DFT results

| Formula | System | Functional | Remark | Be 1s BE(defective) − BE(pristine), initial state only, single atom, higher-valued of 2 kinds of site at 2.7 Å from the defect centre [eV] | Initial-state Be 1s core-level binding energy shift relative to the pristine crystal for an atom 2.8 Å from the defect center [eV] | Initial-state Be 1s core-level binding energy shift relative to the pristine crystal for an atom 2.9 Å from the defect center [eV] |
|---|---|---|---|---|---|---|
| α-BeO | vacant oxygen site paired with an interstitial hydrogen atom, in the q = -3 charge state | r2SCAN meta-GGA | such values missed their lab check, which had only other elements; functionals differ on Be's initial-state shifts | -1.62 | -2.55 | -1.92 |